zinc-blende GaAs, complex of the hydrogen interstitial and a tin dopant on a gallium site, charge 0, atom: Sn with 1 H at 1.83 Å and 4 As at 2.59 to 2.83 Å, part of the defect; PBEsol ΔSCF on r²SCAN geometries (remark: such values missed their lab check, which had only other elements; one k-point can split like atoms by about 0.3 eV); Sn 3d binding energy minus that of tin substituting for gallium in charge state +1 -0.68 eV
zinc-blende InP, complex of a phosphorus vacancy defect and a tin dopant on an indium site, charge 0, atom: Sn with 3 P at 2.60 to 2.64 Å, part of the defect; HSE06 ΔSCF on r²SCAN geometries (remark: such values missed their lab check, which had only other elements; one k-point can split like atoms by about 0.3 eV); Sn 3d binding energy minus that of tin substituting for indium in charge state +1 -1.25 eV
monoclinic HfO2, complex of a tin dopant on a hafnium site and a carbon dopant on an oxygen site, charge +2, on the O site with 3 Hf at 2.04 to 2.14 Å, atom: Sn with 2 O at 2.02 to 2.13 Å and 1 C at 2.09 Å, part of the defect; HSE06 ΔSCF on r²SCAN geometries (remark: such values missed their lab check, which had only other elements); Sn 3d binding energy minus that of tin substituting for hafnium in charge state 0 -0.50 eV
β-Ga2O3 (C2/m), complex of a tin dopant on a gallium site and a magnesium dopant on a gallium site, charge 0, on the Ga site with 6 O at 1.94 to 2.07 Å, atom: Sn with 6 O at 1.99 to 2.12 Å, part of the defect; r²SCAN ΔSCF (remark: such values missed their lab check, which had only other elements); Sn 3d binding energy minus that of tin substituting for gallium in charge state +1 -0.46 eV; initial-state contribution to the Sn 3d core-level shift relative to substitutional Sn on the Ga site in charge state +1 -0.48 eV; final-state screening term in ΔE_B(Sn 3d) relative to Sn_Ga(q = +1) 0.02 eV